Computed values

IrH(PF3)4(a) → Ir(PF3)4(a) + H(a) on the Ir(111) surface with a preadsorbed oxygen density of 5.0 atoms/nm², periodic surface cell of 1.61 square nanometres / harmonic transition-state theory on RPBE//rev-vdW-DF2 (remark: a pose with a barely broken bond is lower; an adsorbed state may be short-lived; the saddle is mainly another motion than the bond's breaking) / log10 of the backward rate constant in s⁻¹ (300 °C, per site at unit coverages): 13.1
the reaction Rh(CH2CHCHCH2)(Cp)* + O* → Rh(cyclo[CCHCHCHCH])(CH2CHCHCH2)* + OH* on Rh(211) / harmonic transition-state theory on rev-vdW-DF2 (remark: this method missed its lab check on barriers; an adsorbate's ring lies on the surface, and has nearly left its metal; DFT didn't follow the whole path) / log10 of the backward rate constant in s⁻¹ (300 °C, per site at unit coverages): -9.8
H2_ad → 2 H_ad on Mo(321) with a preadsorbed I layer of 6.3 atoms nm⁻², periodic surface cell of 1.11 square nanometres / harmonic transition-state theory on rev-vdW-DF2 (remark: this method missed its lab check on clean surfaces' barriers; getting through the layer probably has a higher barrier; the saddle is mainly another motion than the bond's breaking) / log10 of the backward rate constant in s⁻¹ (300 °C, per site at unit coverages): 2.6 / log10 of the reaction probability per collision from the gas (300 °C, if the layer doesn't block it): -2.3
HCOOH(ads) → CHOH(ads) + O(ads) on chd-precovered (1.3 nm⁻²) Ru(0001), 1.59 nm² cell, chd: 1,3-cyclohexadiene / harmonic transition-state theory on RPBE//rev-vdW-DF2 (remark: an adsorbed state may be short-lived; the search may have missed a lower arrangement of the layer) / log10 of the backward rate constant in s⁻¹ (300 °C, per site at unit coverages): 3.0
reaction Si2H6* → 2 SiH3* on Si-terminated C54-TiSi2(111) precovered with 5.9 I per nm², periodic surface cell of 1.36 square nanometres / harmonic transition-state theory on RPBE//rev-vdW-DF2 (remark: the surface itself rearranges; the layer has a lower arrangement that the search missed; the saddle has no imaginary mode on a rigid slab; the layer rearranges into a higher form than its reference, and a lower one may exist) / log10 of the backward rate constant in s⁻¹ (300 °C, per site at unit coverages): -2.1
reaction SiH3Cl* → SiH3* + Cl* on Si-terminated MnP-type RhSi(011) (axes b < a < c) precovered with 4.4 CH2CHCH2 per nm², periodic surface cell of 1.58 square nanometres / harmonic transition-state theory on optB88-vdW//rev-vdW-DF2 (remark: the same calculation in rev-vdW-DF2 missed its lab check on clean surfaces' barriers; the layer rearranges into a higher form than its reference, and a lower one may exist; the path may rise further; only an estimate, as no saddle converged) / log10 of the backward rate constant in s⁻¹ (300 °C, per site at unit coverages): 0.5 / log10 of the reaction probability per collision from the gas (300 °C, if the layer doesn't block it): -12.7
transfer of C6H6 from adsorbed W(C6H6) to the W(110) surface, leaving a W adatom / harmonic transition-state theory on r2SCAN+rVV10//rev-vdW-DF2 (remark: the same calculation in rev-vdW-DF2 missed its lab check on barriers) / log10 of the backward rate constant in s⁻¹ (300 °C, per site at unit coverages): 7.2
SiH3CH3* → SiH2CH3* + H* on Ni/Si-terminated NiSi(111) with 1.9 (Cp) per nm² already adsorbed, periodic surface cell of 1.54 square nanometres / harmonic transition-state theory on r2SCAN+rVV10//rev-vdW-DF2 (remark: the same calculation in rev-vdW-DF2 missed its lab check on clean surfaces' barriers) / log10 of the backward rate constant in s⁻¹ (300 °C, per site at unit coverages): -0.5
reaction Al(hfac)* → Al* + hfac* on Al-terminated θ-CuAl2(001) precovered with 8.2 F per nm², 1.83 nm² cell, hfac: hexafluoroacetylacetonate / harmonic transition-state theory on optB88-vdW//rev-vdW-DF2 (remark: the same calculation in rev-vdW-DF2 missed its lab check on clean surfaces' barriers; the surface itself rearranges; the layer rearranges into a lower form than its reference; an adsorbed state may be short-lived; the barrier may be too high, as the path starts above the reactants' lowest state; the layer rearranges into a higher form than its reference, and a lower one may exist; may include a further rebuilding of the surface) / log10 of the backward rate constant in s⁻¹ (300 °C, per site at unit coverages): 0.9
reaction ZrCpCl3* → Zr(cyclo[CCHCHCHCH])Cl3* + H* on Si-terminated ZrSi2(021) (axes c < a < b) / harmonic transition-state theory on RPBE//rev-vdW-DF2 (remark: the barrier may be too low, as DFT didn't follow the whole path) / log10 of the backward rate constant in s⁻¹ (300 °C, per site at unit coverages): -0.5 / log10 of the reaction probability per collision from the gas (300 °C): -17.5
reaction Al(EtCp)Cl2* → AlCl2* + (EtCp)* on Al/Ru-terminated RuAl(110) / harmonic transition-state theory on rev-vdW-DF2 (remark: this method missed its lab check on barriers) / log10 of the backward rate constant in s⁻¹ (300 °C, per site at unit coverages): 9.7 / log10 of the reaction probability per collision from the gas (300 °C): 0.0
reaction Sc(MeCp)3* + H* → Sc(MeCp)2* + MeCpH* on Sc/Si-terminated ScSi(010) (axes c < a < b), MeCpH: 1-methylcyclopentadiene / harmonic transition-state theory on rev-vdW-DF2 (remark: this method missed its lab check on barriers; the saddle is only one stage's, and another may be higher; DFT didn't follow the whole path) / log10 of the backward rate constant in s⁻¹ (300 °C, per site at unit coverages): -0.2
dissociation of adsorbed Al(CH3CH(CH2)CH3)(cyclopentadienyl) into adsorbed Al(CH3CH(CH2)CH3) and adsorbed cyclopentadienyl on the Al-terminated (100) surface of NiAl / harmonic transition-state theory on r2SCAN+rVV10//rev-vdW-DF2 (remark: the same calculation in rev-vdW-DF2 missed its lab check on barriers; no saddle, as the path falls straight to the products) / log10 of the backward rate constant in s⁻¹ (300 °C, per site at unit coverages): 2.3
the reaction Zn(C2H5)2* → Zn(C2H5)* + C2H5* on Ni(111) / harmonic transition-state theory on RPBE//rev-vdW-DF2 (remark: it probably has a faster way to split; no saddle, as the path falls straight to the products) / log10 of the backward rate constant in s⁻¹ (300 °C, per site at unit coverages): 1.6 / log10 of the reaction probability per collision from the gas (300 °C): -8.4
reaction NiCp2* → Ni(cyclo[CCHCHCHCH])(Cp)* + H* on Ni-terminated δ-Ni2Si(100) (axes b < a < c) / harmonic transition-state theory on r2SCAN+rVV10//rev-vdW-DF2 (remark: the same calculation in rev-vdW-DF2 missed its lab check on barriers; an adsorbate's ring lies on the surface, and has nearly left its metal) / log10 of the backward rate constant in s⁻¹ (300 °C, per site at unit coverages): -17.2
SiCl(CH3)3* → SiCl(CH3)2* + CH3* on Cu(111) / harmonic transition-state theory on RPBE//rev-vdW-DF2 (remark: a lower path, on which other bonds change too, may exist; only an estimate, as no saddle converged) / log10 of the backward rate constant in s⁻¹ (300 °C, per site at unit coverages): 2.8 / log10 of the reaction probability per collision from the gas (300 °C): -25.6
reaction of adsorbed MoO2Cl2 with adsorbed SiI3 to adsorbed MoO2Cl and adsorbed SiClI3 on Si-terminated hexagonal MoSi2(10-11) / harmonic transition-state theory on r2SCAN+rVV10//rev-vdW-DF2 (remark: the same calculation in rev-vdW-DF2 missed its lab check on barriers; a lower path, on which other bonds change too, may exist) / log10 of the backward rate constant in s⁻¹ (300 °C, per site at unit coverages): -0.5
reaction Si2H6* + F* → SiH3SiH2* + HF* on Si-terminated IrSi(011) (axes b < a < c) precovered with 5.1 F per nm², periodic surface cell of 1.57 square nanometres / harmonic transition-state theory on RPBE//rev-vdW-DF2 (remark: a bond is so stretched that an adsorbate may be little more than its pieces; the barrier may be too high, as the path starts above the reactants' lowest state; the saddle has no imaginary mode on a rigid slab; DFT didn't follow the whole path) / log10 of the backward rate constant in s⁻¹ (300 °C, per site at unit coverages): -6.1
SiHCl3* dissociation to SiHCl2* + Cl* on the (10-12) face of Si-terminated NbSi2 carrying 7.8 CH3 per nm², periodic surface cell of 1.53 square nanometres / harmonic transition-state theory on RPBE//rev-vdW-DF2 (remark: the surface itself rearranges; the barrier may be too high, as the path starts above the reactants' lowest state; the layer rearranges into a higher form than its reference, and a lower one may exist; may include a further rebuilding of the surface; the barrier may be too low, as DFT didn't follow the whole path) / log10 of the backward rate constant in s⁻¹ (300 °C, per site at unit coverages): -5.6
loss of one F atom from adsorbed SiFI2 to the Co/Si-terminated CoSi2(110) surface, leaving SiI2* and F* / harmonic transition-state theory on rev-vdW-DF2 (remark: this method missed its lab check on barriers; an adsorbate has partly split) / log10 of the backward rate constant in s⁻¹ (300 °C, per site at unit coverages): 7.4
transfer of a CH3CH(CH2)CH3 ligand from adsorbed Al(CH3CH(CH2)CH3)2(Cp) to the Al-terminated Ni2Al3(10-11) surface, leaving Al(CH3CH(CH2)CH3)(Cp)* / harmonic transition-state theory on RPBE//rev-vdW-DF2 / log10 of the backward rate constant in s⁻¹ (300 °C, per site at unit coverages): 4.1 / log10 of the reaction probability per collision from the gas (300 °C): -10.3
fragmentation of the cyclic adsorbate C(CH3)(SiCl)CHCHCHCH into methyl-Cp and SiCl adspecies on the silicon-terminated (011) facet of PtSi in the b < a < c setting / harmonic transition-state theory on optB88-vdW//rev-vdW-DF2 (remark: the same calculation in rev-vdW-DF2 missed its lab check on barriers) / log10 of the backward rate constant in s⁻¹ (300 °C, per site at unit coverages): 8.7
reaction Hf(NH2)Cp2Cl* → Hf(NH2)Cp2* + Cl* on Hf/N-terminated HfN(100) / harmonic transition-state theory on RPBE//rev-vdW-DF2 (remark: a lower minimum than the products' lies just after the saddle) / log10 of the backward rate constant in s⁻¹ (300 °C, per site at unit coverages): 7.2
the reaction SiH3CH3* → SiH2CH3* + H* on Co/Si-terminated CoSi(100) precovered with 1.3 iPr-amd per nm², 1.56 nm² cell, iPr-amd: N,N'-diisopropylacetamidinate / harmonic transition-state theory on rev-vdW-DF2 (remark: this method missed its lab check on clean surfaces' barriers) / log10 of the backward rate constant in s⁻¹ (300 °C, per site at unit coverages): 7.7 / log10 of the reaction probability per collision from the gas (300 °C, if the layer doesn't block it): 0.0